Simulation summary

r²SCAN gives TlLuS2 (space group R-3m, #166) an energy separation ΔE to the next valence band of 0.90 eV.
r²SCAN gives La2Rh2Ir5 (space group R-3m) an imaginary part of the interband dielectric function at 3 eV of 17 and an imaginary part of the interband dielectric function at 5 eV of 8.5.
r²SCAN gives Sr2CaZn6 (space group P6/mmm, #191) an imaginary part of the interband dielectric function at 3 eV of 3.4 and an imaginary part of the interband dielectric function at 5 eV of 3.7.
r2SCAN+rVV10 predicts that HfCl3 (space group P63/mcm) has an imaginary part of the interband dielectric function at 3 eV of 0.11 and an imaginary part of the interband dielectric function at 5 eV of 0.13.
r²SCAN gives TaGa (space group Cmcm, #63) a V/N of 16 Å3/atom.
r²SCAN gives HoAgS2 (space group P43212, #96) an electron DOS effective mass of 0.66 m0, an electron effective density of states (Nc) at 300 K of 1.3e+19 per cm³, an energy offset of the second conduction band from the first of 0.00 eV, a m_h* of 1.2 m0, a hole DOS mass m_dh of 2.9 m0 and a N_V (300 K) of 1.2e+20 per cm³.
r2SCAN+rVV10 predicts that RbAg2CuSe2 (space group Pnnm, #58) has an energy separation ΔE to the next valence band of 0.18 eV.
r2SCAN+rVV10 gives the 155Gd Mössbauer parameters of Gd2GeAt2 (space group P-3m1, #164) a Gd Mössbauer isomer shift with respect to a source in SmPd3 of 0.51 mm/s and a Gd Mössbauer quadrupole coupling constant e²qQ of 0.00 mm/s.